Q: What does SCAN+rVV10 give for AgAuN2O6 (space group P2) (remark: doubtful: it relaxed to a cell whose proportions differ from the given one's by over 8%)?
A: The directionally averaged hole effective mass (harmonic mean) is 2.683 m_e.